U₄Al₁₃ [Im-3m] | GGA-PBE | calculated band gap: 0.0 eV
LiAg2Te [Cmcm] | HSE06 hybrid DFT | calculated band gap: 0.0 eV